Simulation summary

[MACE-MPA-0 (machine-learned potential)] NaMoIn2F6 (I4/mmm, no. 139): volume = 18 Å³ per atom
[BEEF-vdW] NbCrPt6 (P4/mmm, no. 123): density of states within about 0.2 eV of the Fermi level = 0.775 states/eV per atom, spin polarisation near the Fermi level = 57.10 %, largest spin moment on one atom = 3.235 μB
[PBEsol] Y2C3N6 (C2/m), +2% uniaxial strain along [010]: mean electron effective mass = 0.79 electron masses
[PBEsol+D3(BJ)] CaCu2Ga (R-3m): density of states within about 0.2 eV of the Fermi level = 0.414 states/eV per atom, mean Fermi velocity = 7.390 10⁵ m/s
[HSE06] Ta2WGe2 (P4/mbm, no. 127), (001) biaxial strain, ε = -1.5%: density of states within about 0.2 eV of the Fermi level = 0.393 states/eV per atom
[r2SCAN] C15b MgYNi4, +2% strain along the [110] axis, no transverse cell relaxation: density of states within about 0.2 eV of the Fermi level = 0.775 states/eV per atom, energy relative to the unstrained cell = 3.414 meV/atom, uniaxial stress, positive in tension = 4.098 GPa
[PET-MAD-S 1.6+D3(BJ) (machine-learned potential)] Ga2Te5 (Cmc21, no. 36), +1.6% strain along the [100] axis, no transverse cell relaxation: energy relative to the unstrained cell = 1.589 meV/atom, uniaxial stress, positive in tension = 0.966 GPa
[r2SCAN] Ca2MnS3 (P-3m1) (remark: not the ground state): lowest optical phonon at the zone centre (negative if imaginary) = 94.44 cm⁻¹
[HSE06+D3(BJ)] C28H24N2O4S4 (P-1, no. 2), P = 3 GPa: mean electron effective mass = 1.43 electron masses
[PBEsol] Li3SbO4 (C2/m) (remark: without LO-TO splitting): highest zone-center phonon frequency = 685 cm⁻¹
[PBEsol+SOC] Co6SiSb (P4/mmm, no. 123): density of states within about 0.2 eV of the Fermi level = 1.415 states/eV per atom, largest spin moment on one atom = 0.587 μB, largest orbital moment on one atom, in size = 0.036 μB
[r2SCAN] Fe3Pt2Co3 (P-4m2, no. 115): volume = 13 Å³ per atom